gas-phase dissociative ionization e⁻ + GeHMe2Cl → GeMe2Cl⁺ + H + 2 e⁻
functional: ωB97M-V//ωB97X-D3(BJ)
remark: not checked against measurements
thermochemical threshold energy at 0 K: 10.40 eV

gas-phase dissociative electron attachment e⁻ + acac → CH3CCHC(O)CH3 + O⁻, parent molecule: the neutral radical of the acetylacetonato ligand
functional: B2GP-PLYP-D3(BJ)//ωB97X-D3(BJ)
remark: not checked against measurements
thermochemical threshold energy at 0 K: 3.95 eV

electron-induced heterolytic cleavage InHCl → InH⁺ + Cl⁻ in the gas phase
functional: ωB97M-V//ωB97X-D3(BJ)
remark: not checked against measurements
thermochemical threshold energy at 0 K: 7.15 eV

gas-phase dissociative electron attachment e⁻ + GeCl2(OMe) → GeCl(OMe)⁻ + Cl
functional: CCSD(T)//ωB97X-D3(BJ)
remark: not checked against measurements
thermochemical threshold energy at 0 K: 1.00 eV

electron-induced heterolytic cleavage of gas-phase Sn(SiH₃) into the Sn cation and the SiH₃ anion
functional: r2SCAN-D4//ωB97X-D3(BJ)
remark: not checked against measurements
thermochemical threshold energy at 0 K: 8.07 eV

electron ionization of gaseous FeI₂(CO)₃ with neutral loss of FeI₂(CO)₂ to leave CO⁺ and 2 free electrons
functional: PBE0-D3(BJ)//ωB97X-D3(BJ)
remark: not checked against measurements; a ground state's spin is unsure
thermochemical threshold energy at 0 K: 14.41 eV

electron-attachment-induced fragmentation of vapor-phase TiCl₃(O₂CH) into TiCl₂(O₂CH)⁻ and neutral Cl
functional: r2SCAN-D4//ωB97X-D3(BJ)
remark: not checked against measurements
thermochemical threshold energy at 0 K: 2.29 eV

gas-phase dissociative electron attachment e⁻ + WCl5(NHMe) → WCl5⁻ + NHMe
functional: PBE0-D3(BJ)//ωB97X-D3(BJ)
remark: not checked against measurements
thermochemical threshold energy at 0 K: -1.10 eV

gas-phase ion-pair formation e⁻ + SiHMe2Cl → SiMe2Cl⁺ + H⁻ + e⁻
functional: CCSD(T)//ωB97X-D3(BJ)
remark: not checked against measurements
thermochemical threshold energy at 0 K: 10.00 eV

the gas-phase dissociative electron attachment e⁻ + In(NMe2) → In⁻ + NMe2
functional: ωB97M-V//ωB97X-D3(BJ)
remark: not checked against measurements; an atom's spin-orbit lowering may be too small
thermochemical threshold energy at 0 K: 2.18 eV

capture of a free electron by vapor-phase Mo(CO)₂(NH₃) with dissociation to Mo(CO)(NH₃)⁻ + CO
functional: r2SCAN-D4//ωB97X-D3(BJ)
remark: not checked against measurements; a ground state's spin is unsure
thermochemical threshold energy at 0 K: 1.54 eV

gas-phase dissociative electron attachment e⁻ + SiBr(NMe2) → Si(NMe2)⁻ + Br
functional: CCSD(T)//ωB97X-D3(BJ)
remark: not checked against measurements; a ground state's spin is unsure
thermochemical threshold energy at 0 K: 3.62 eV

dissociative ionization of gaseous Ru(C₂H₄)(CO)₂ to Ru(C₂H₄)(CO)⁺ + CO + 2e⁻ by electron impact
functional: PBE0-D3(BJ)//ωB97X-D3(BJ)
remark: not checked against measurements
thermochemical threshold energy at 0 K: 8.95 eV

electron-induced heterolytic cleavage CoCl₂(NH₃) → CoCl(NH₃)⁺ + Cl⁻ in the gas phase
functional: r2SCAN-D4//ωB97X-D3(BJ)
remark: not checked against measurements
thermochemical threshold energy at 0 K: 7.58 eV

the gas-phase dissociative electron attachment e⁻ + HfEt(NMe2)2 → HfEt(NMe2) + NMe2⁻
functional: ωB97M-V//ωB97X-D3(BJ)
remark: not checked against measurements; the spin-orbit correction may lower a closed shell slightly too much
thermochemical threshold energy at 0 K: 3.30 eV

H-atom loss on electron ionization of gaseous CHF₂CHF (products: CHF₂CF⁺ + H + 2 e⁻), parent molecule: 1,2,2-trifluoroethyl radical
functional: CCSD(T)//ωB97X-D3(BJ)
remark: not checked against measurements
thermochemical threshold energy at 0 K: 14.12 eV

gas-phase dissociative electron attachment e⁻ + HfCp2Me → HfCpMe + Cp⁻
functional: PBE0-D3(BJ)//ωB97X-D3(BJ)
remark: not checked against measurements
thermochemical threshold energy at 0 K: 2.94 eV

capture of a free electron by vapor-phase Co(CO)₂(NO)(N₂) with dissociation to Co(CO)₂(N₂)⁻ + NO
functional: PBE0-D3(BJ)//ωB97X-D3(BJ)
remark: not checked against measurements; the double hybrid and the other functionals disagree
thermochemical threshold energy at 0 K: 0.45 eV

gas-phase dissociative electron attachment e⁻ + Nb(OMe)3 → Nb(OMe)2⁻ + OCH3
functional: ωB97M-V//ωB97X-D3(BJ)
remark: not checked against measurements
thermochemical threshold energy at 0 K: 3.59 eV

dissociative electron attachment to gas-phase WFCl yielding F⁻ and WCl
functional: B2GP-PLYP-D3(BJ)//ωB97X-D3(BJ)
remark: not checked against measurements; includes a large, rough spin-orbit shift; a ground state's spin is unsure
thermochemical threshold energy at 0 K: 2.80 eV

the gas-phase ion-pair formation e⁻ + BMe2I → BMeI⁺ + CH3⁻ + e⁻
functional: ωB97M-V//ωB97X-D3(BJ)
remark: not checked against measurements
thermochemical threshold energy at 0 K: 10.88 eV

the gas-phase ion-pair formation e⁻ + SiO(OH)2 → Si(OH)2⁺ + O⁻ + e⁻
functional: PBE0-D3(BJ)//ωB97X-D3(BJ)
remark: not checked against measurements
thermochemical threshold energy at 0 K: 13.18 eV

gas-phase dissociative electron attachment e⁻ + SiMe3Br → SiMe2Br⁻ + CH3
functional: B2GP-PLYP-D3(BJ)//ωB97X-D3(BJ)
remark: not checked against measurements
thermochemical threshold energy at 0 K: 2.26 eV

the gas-phase dissociative ionization e⁻ + MoO(NMe2)2 → MoO(NMe2) + NMe2⁺ + 2 e⁻
functional: B2GP-PLYP-D3(BJ)//ωB97X-D3(BJ)
remark: not checked against measurements; a ground state's spin is unsure; the ion is taken intact, though it has a lower isomer
thermochemical threshold energy at 0 K: 12.31 eV

gas-phase DEA pathway from HfF(OH)₃ to the fragment anion OH⁻ and its neutral counterpart HfF(OH)₂
functional: PBE0-D3(BJ)//ωB97X-D3(BJ)
remark: not checked against measurements
thermochemical threshold energy at 0 K: 3.94 eV

the gas-phase dissociative electron attachment e⁻ + CH2ClBr → CH2Br + Cl⁻
functional: r2SCAN-D4//ωB97X-D3(BJ)
remark: not checked against measurements
thermochemical threshold energy at 0 K: -0.35 eV

electron-attachment-induced fragmentation of vapor-phase SiF(NH₂)₃ into Si(NH₂)₃⁻ and neutral F
functional: CCSD(T)//ωB97X-D3(BJ)
remark: not checked against measurements
thermochemical threshold energy at 0 K: 6.29 eV

electron-induced heterolytic cleavage WOCl₄(OH₂) → WCl₄(OH₂)⁺ + O⁻ in the gas phase
functional: B2GP-PLYP-D3(BJ)//ωB97X-D3(BJ)
remark: not checked against measurements
thermochemical threshold energy at 0 K: 12.50 eV

gas-phase dissociative electron attachment e⁻ + RhMe3 → RhMe2⁻ + CH3
functional: ωB97M-V//ωB97X-D3(BJ)
remark: not checked against measurements
thermochemical threshold energy at 0 K: 1.55 eV

capture of a free electron by vapor-phase VO₂(OH) with dissociation to VO₂⁻ + OH
functional: PBE0-D3(BJ)//ωB97X-D3(BJ)
remark: not checked against measurements
thermochemical threshold energy at 0 K: 2.46 eV

gas-phase ion-pair formation e⁻ + SiH2(NEt2) → SiH2⁻ + NEt2⁺ (rearranged) + e⁻
functional: PBE0-D3(BJ)//ωB97X-D3(BJ)
remark: not checked against measurements
thermochemical threshold energy at 0 K: 6.95 eV

electron-induced heterolytic cleavage WOBr₃ → WOBr₂⁺ + Br⁻ in the gas phase
functional: ωB97M-V//ωB97X-D3(BJ)
remark: not checked against measurements
thermochemical threshold energy at 0 K: 8.44 eV